With r²SCAN with spin-orbit coupling, we obtain for Bi<sub>2</sub>TeO<sub>6</sub> [P2<sub>1</sub>2<sub>1</sub>2<sub>1</sub>] an overall uniaxial spin fraction at the conduction band minimum in r²SCAN of 100 % and a valence-band-edge valley splitting calculated with r²SCAN of 0.000 meV.